surface step SiH3Cl* → SiH3* + Cl* on the Ni termination of δ-Ni2Si(100) (cell axes b < a < c) covered beforehand with 2.9 PF3 per nm², in-plane cell area 1.05 nm²
functional: harmonic transition-state theory on optB88-vdW//rev-vdW-DF2
remark: the same calculation in rev-vdW-DF2 missed its lab check on clean surfaces' barriers; the layer rearranges into a higher form than its reference, and a lower one may exist; the barrier may be too high, as the path starts above the reactants' lowest state
log₁₀(k_−1/s⁻¹), reverse step, per site with θ = 1 for each reacting adsorbate, T = 300 °C: 4.5

hydrogen loss from adsorbed CHCHCHCHCCHCH (CHCHCHCHCCHCH* → CHCHCCHCHCHC* + H*) on the Ni/Si-terminated NiSi(010) slab with bulk axes b < a < c
functional: harmonic transition-state theory on optB88-vdW//rev-vdW-DF2
remark: the same calculation in rev-vdW-DF2 missed its lab check on barriers; the surface itself rearranges
log₁₀(k_−1/s⁻¹), reverse step, per site with θ = 1 for each reacting adsorbate, T = 300 °C: -1.0